First-principles data

ordered Sn0.625Ge0.125Si0.25 in I-4; DFT-r2SCAN; bulk modulus 55 GPa
HgTiO3 in R-3; r2SCAN+rVV10; bulk modulus 158 GPa
BaBi2OF10 in P-1; r2SCAN+rVV10; bulk modulus 43 GPa
BiFe2SbO6 in R3; r2SCAN+U; bulk modulus 71 GPa
TlSbO2 in P2/c; DFT-r2SCAN; bulk modulus 19 GPa
ZrTe3 in Cmcm; r2SCAN+D4; bulk modulus 40 GPa
Li2MgGa4 in P63/mmc; DFT-r2SCAN; bulk modulus 56 GPa
Cs2SnSb2 in Ibam; DFT-r2SCAN; bulk modulus 14 GPa
Tl2Pd3PtTe6 in P-3m1; r2SCAN+rVV10; bulk modulus 37 GPa
Tl2InGaTe4 in I-42m; r2SCAN+rVV10; bulk modulus 28 GPa
Ba3PtS2 in I4/mmm; DFT-r2SCAN; bulk modulus 43 GPa
IrGa2 in Fm-3m; r2SCAN+rVV10; bulk modulus 158 GPa
Pd5CuHg3 in P63/mcm; DFT-r2SCAN; bulk modulus 137 GPa
BiHfTaMoS6 in P63/m; DFT-PBEsol; bulk modulus 80 GPa
CuScO2 (copper scandium oxide) in Pna21; DFT-r2SCAN; bulk modulus 81 GPa
PbSeO3 (lead(II) selenite) in P41; DFT-r2SCAN; bulk modulus 38 GPa
Ba3ZnSb2O9 in P-3m1; DFT-r2SCAN; bulk modulus 140 GPa
YMg3N3 in P63/mmc; DFT-r2SCAN; bulk modulus 130 GPa
β-elemental tantalum in P42/mnm; DFT-r2SCAN; bulk modulus 205 GPa [measured: Ta (Im-3m): bulk modulus 194.2 GPa (298 K, isothermal, ultrasonic)]
Ba4PtP2 in I-42d; r2SCAN+rVV10; bulk modulus 37 GPa
Hf3TaC4 in Pm-3m; DFT-r2SCAN; bulk modulus 270 GPa
FeCrF6 in P312; r2SCAN+U; bulk modulus 80 GPa
LaGaGeO5 in P-1; DFT-r2SCAN; bulk modulus 139 GPa
BaTeF6 in R-3; r2SCAN+rVV10; bulk modulus 47 GPa
Tl2PdAs4Se6S2 in P-1; r2SCAN+rVV10; bulk modulus 24 GPa
ScRu2Ge2 in Pbcm; DFT-r2SCAN; bulk modulus 179 GPa
NaMgAs in P4/nmm; r2SCAN+rVV10; bulk modulus 38 GPa
Tl2PbVO4 in Pnma; r2SCAN+U; bulk modulus 15 GPa
BiCuO2 in P21/m; r2SCAN+U; bulk modulus 47 GPa
CH3NH3Na2InSi(BF4)2F6 in P1; DFT-r2SCAN; bulk modulus 9 GPa
SbTe in Fm-3m; r2SCAN+rVV10; bulk modulus 58 GPa
tungstenite (tungsten(IV) sulfide) in P63/mmc; r2SCAN+D4; bulk modulus 58 GPa [measured: bulk modulus 61 GPa]